DFT results

MgCu2-type SrAl2 was studied in r²SCAN, where its Poisson's ratio (Voigt–Reuss–Hill average) equals 0.186, its longitudinal sound speed in the polycrystalline material equals 5.648 km s⁻¹, its S-wave velocity of the polycrystalline material equals 3.509 km s⁻¹ and its Debye temperature (elastic) equals 402.0 K.